A15 vanadium-gallium by PBEsol (remark: doubtful) → net moment 0.05 μB/atom
Ni8PdAu3 (P-6m2) by LAK → net moment 0.57 μB/atom
monoclinic BaEu$_2$Cu$_6$Al$_3$ (C2/m, No. 12), +1.2% (010) biaxial strain by HSE06 → net moment 1.25 μB/atom
tetragonal NpCuNO (P4/nmm, No. 129) by PBEsol → net moment 0.75 μB/atom